Computed values

Within rev-vdW-DF2, the reaction SiBr2Cl2* → SiBr2Cl* + Cl* on Si-terminated NbSi2(10-12) (remark: not checked against measurements) is found to have a reaction energy at infinite separation of the adsorbed species of -1.37 eV.